Calculated properties

Within r2SCAN with spin-orbit coupling, Cu2ZnTiTe4 [P31] (temperature: 900, doping: 19) is found to have a conductivity effective mass m*c for 10¹⁹ cm⁻³ n-type doping at 900 K of 6.70 m₀, a best-axis power factor S²σ at optimal electron doping at 900 K for a relaxation time of 10 fs of 11.3 μW/(cm K²), a conductivity mass of holes (p = 10¹⁹ cm⁻³, T = 900 K) of 2.61 m₀, a p-type PF_max (900 K, τ = 10 fs) of 19.8 μW/(cm K²) and a doping-optimized p-type power factor along the most favorable axis at 900 K for a 10 fs scattering time of 24.5 μW/(cm K²).